DFT results

## TaSbO4 in Cc, monoclinic
r2SCAN, static, by perturbation theory results
static Kurtz–Perry effective NLO coefficient d_KP: 6.94 pm/V
maximum static SHG coefficient for parallel polarizations: 16.36 pm/V

## NaVO2(OH)2 in Fdd2, orthorhombic
r2SCAN, static, by perturbation theory results
static Kurtz–Perry effective NLO coefficient d_KP: 2.38 pm/V
maximum static SHG coefficient for parallel polarizations: 4.16 pm/V

## PON in C2, monoclinic
r2SCAN, static, by perturbation theory results
static Kurtz–Perry effective NLO coefficient d_KP: 2.01 pm/V
maximum static SHG coefficient for parallel polarizations: 2.77 pm/V

## Ga4GeS4 in Cc, monoclinic
r2SCAN, static, by perturbation theory results
static Kurtz–Perry effective NLO coefficient d_KP: 16.19 pm/V
maximum static SHG coefficient for parallel polarizations: 29.71 pm/V

## Li4Zn7Sn3P10 in C2, monoclinic
r2SCAN, static, by perturbation theory results
static Kurtz–Perry effective NLO coefficient d_KP: 75.15 pm/V
maximum static SHG coefficient for parallel polarizations: 104.90 pm/V

## LaOF in F-43m, cubic
r2SCAN, static, by perturbation theory results
static Kurtz–Perry effective NLO coefficient d_KP: 5.93 pm/V
maximum static SHG coefficient for parallel polarizations: 8.10 pm/V

## Li4Si2B2O9 in P1, triclinic
r2SCAN, static, by perturbation theory results
static Kurtz–Perry effective NLO coefficient d_KP: 0.23 pm/V
maximum static SHG coefficient for parallel polarizations: 0.40 pm/V

## LiGaGeSe4 in I-4, tetragonal
r2SCAN, static, by perturbation theory results
static Kurtz–Perry effective NLO coefficient d_KP: 26.98 pm/V
maximum static SHG coefficient for parallel polarizations: 36.86 pm/V

## CsBiO2 in Pma2
r2SCAN, static, by perturbation theory results
static Kurtz–Perry effective NLO coefficient d_KP: 0.92 pm/V
maximum static SHG coefficient for parallel polarizations: 1.11 pm/V

## KSCN in Ima2
r2SCAN, static, by perturbation theory results
static Kurtz–Perry effective NLO coefficient d_KP: 1.58 pm/V
maximum static SHG coefficient for parallel polarizations: 2.76 pm/V

## ScOF in Pmn21, orthorhombic
r2SCAN, static, by perturbation theory results
static Kurtz–Perry effective NLO coefficient d_KP: 5.57 pm/V
maximum static SHG coefficient for parallel polarizations: 8.81 pm/V

## NaSrP in P-62m, hexagonal
r2SCAN, static, by perturbation theory results
static Kurtz–Perry effective NLO coefficient d_KP: 11.95 pm/V
maximum static SHG coefficient for parallel polarizations: 17.31 pm/V

## CaSiH6 in F-43m
r2SCAN, static, by perturbation theory results
static Kurtz–Perry effective NLO coefficient d_KP: 7.69 pm/V
maximum static SHG coefficient for parallel polarizations: 10.51 pm/V

## GaGeVO6 in C2, monoclinic
r2SCAN, static, by perturbation theory results
static Kurtz–Perry effective NLO coefficient d_KP: 2.67 pm/V
maximum static SHG coefficient for parallel polarizations: 4.37 pm/V

## BaAg2TiS4 in I-42m, tetragonal
r2SCAN, static, by perturbation theory results
static Kurtz–Perry effective NLO coefficient d_KP: 86.24 pm/V
maximum static SHG coefficient for parallel polarizations: 117.83 pm/V

## Li2TiH6 in P-62m, hexagonal
r2SCAN, static, by perturbation theory results
static Kurtz–Perry effective NLO coefficient d_KP: 2.36 pm/V
maximum static SHG coefficient for parallel polarizations: 3.42 pm/V

## LaTaO4 in Cmc21
r2SCAN, static, by perturbation theory results
static Kurtz–Perry effective NLO coefficient d_KP: 3.12 pm/V
maximum static SHG coefficient for parallel polarizations: 5.40 pm/V

## H2Si2O3 in Fdd2, orthorhombic
r2SCAN, static, by perturbation theory results
static Kurtz–Perry effective NLO coefficient d_KP: 0.63 pm/V
maximum static SHG coefficient for parallel polarizations: 0.80 pm/V

## MgAlSbTe in Pmn21, orthorhombic
r2SCAN, static, by perturbation theory results
static Kurtz–Perry effective NLO coefficient d_KP: 27.67 pm/V
maximum static SHG coefficient for parallel polarizations: 41.03 pm/V

## TiP2Se2S4 in Fdd2, orthorhombic
r2SCAN, static, by perturbation theory results
static Kurtz–Perry effective NLO coefficient d_KP: 33.22 pm/V
maximum static SHG coefficient for parallel polarizations: 54.06 pm/V

## CsAlH4 in F-43m
r2SCAN, static, by perturbation theory results
static Kurtz–Perry effective NLO coefficient d_KP: 0.19 pm/V
maximum static SHG coefficient for parallel polarizations: 0.26 pm/V

## wurtz-stannite Li2CdSiS4
r2SCAN, static, by perturbation theory results
static Kurtz–Perry effective NLO coefficient d_KP: 3.69 pm/V
maximum static SHG coefficient for parallel polarizations: 6.98 pm/V

## Mg3Si2O5(OH)4 in P31m
r2SCAN, static, by perturbation theory results
static Kurtz–Perry effective NLO coefficient d_KP: 0.45 pm/V
maximum static SHG coefficient for parallel polarizations: 0.96 pm/V

## SrLuTcH6 in P3m1, trigonal
r2SCAN, static, by perturbation theory results
static Kurtz–Perry effective NLO coefficient d_KP: 36.76 pm/V
maximum static SHG coefficient for parallel polarizations: 54.60 pm/V

## CaGeO2(OH)2 in Fdd2
r2SCAN, static, by perturbation theory results
static Kurtz–Perry effective NLO coefficient d_KP: 0.38 pm/V
maximum static SHG coefficient for parallel polarizations: 0.55 pm/V

## BeCO3 in Cc, monoclinic
r2SCAN, static, by perturbation theory results
static Kurtz–Perry effective NLO coefficient d_KP: 1.58 pm/V
maximum static SHG coefficient for parallel polarizations: 2.39 pm/V

## Bi4Ti2SnO12 in R3, rhombohedral
r2SCAN, static, by perturbation theory results
static Kurtz–Perry effective NLO coefficient d_KP: 9.19 pm/V
maximum static SHG coefficient for parallel polarizations: 12.47 pm/V

## Bi2Ti3Sb2O12 in R3, rhombohedral
r2SCAN, static, by perturbation theory results
static Kurtz–Perry effective NLO coefficient d_KP: 11.11 pm/V
maximum static SHG coefficient for parallel polarizations: 15.78 pm/V

## BePO2N in Cc, monoclinic
r2SCAN, static, by perturbation theory results
static Kurtz–Perry effective NLO coefficient d_KP: 0.71 pm/V
maximum static SHG coefficient for parallel polarizations: 1.18 pm/V

## ZnAuVO4 in I-4, tetragonal
r2SCAN, static, by perturbation theory results
static Kurtz–Perry effective NLO coefficient d_KP: 21.53 pm/V
maximum static SHG coefficient for parallel polarizations: 29.41 pm/V

## RbPbF3 in R3c, rhombohedral
r2SCAN, static, by perturbation theory results
static Kurtz–Perry effective NLO coefficient d_KP: 1.22 pm/V
maximum static SHG coefficient for parallel polarizations: 2.32 pm/V

## LaAlGeSe4 in Ama2
r2SCAN, static, by perturbation theory results
static Kurtz–Perry effective NLO coefficient d_KP: 28.85 pm/V
maximum static SHG coefficient for parallel polarizations: 52.35 pm/V